Computed values

## the gas-phase dissociative electron attachment e⁻ + Et2O → CH3CHOCH2CH3 + H⁻, parent molecule: diethyl ether
PBE0-D3(BJ)//ωB97X-D3(BJ) results
remark: not checked against measurements
thermochemical threshold at 0 K: 3.24 eV